First-principles data

r²SCAN+rVV10 predicts that C6H8Cl2CuN4 [P-1] has a valence band effective density of states Nv at 300 K of 2.8e+20 cm⁻³, a ΔE to next VB (same spin) of 0.00 eV and an energy separation between the spin-up and spin-down valence-band maxima of 0.11 eV.
r²SCAN+U gives V3O7 [C2/c] a valence band effective density of states Nv at 300 K of 7.9e+20 cm⁻³, a ΔE to next VB (same spin) of 0.00 eV and an energy separation between the spin-up and spin-down valence-band maxima of 1.20 eV.